PBEsol run on InHg2CuTeS3 (space group P1) finished: enthalpy of formation = -0.30 eV per atom
PBEsol+D3(BJ) run on NaClF6 (space group R-3) finished: lowest zone-center optical phonon frequency (negative if imaginary) = -44.45 cm^-1
HISS run on Cd4SSe2Te (space group R3m), +2% biaxial strain in the (10-10) plane finished: calculated smallest direct gap = 0.946 eV, strain energy per atom = 5.643 meV atom⁻¹, average in-plane stress (tensile positive) = 1.550 GPa
vdW-DF-cx run on InHfSc2C (space group P4/mmm), +0.5% strain applied along the [110] axis finished: density of states N(E) averaged over approximately E_F ± 0.2 eV = 0.408 states/eV per atom, strain energy per atom = 0.302 meV atom⁻¹, uniaxial normal stress (compression negative) = 1.010 GPa
PBEsol run on AlMo (space group P4/mmm) finished: calculated bandgap = 0.00 eV
HSE06 run on Be2PbSnSeTe3 (space group Pm) finished: calculated bandgap = 0.46 eV
PET-OMat-S (machine-learned potential) run on Y4SiGeS2 (space group I-4m2) finished: mean atomic volume = 23.2 Å3/atom
r2SCAN+SOC run on HfZnCu2Se4 (space group I-42m) finished: enthalpy of formation = -0.74 eV per atom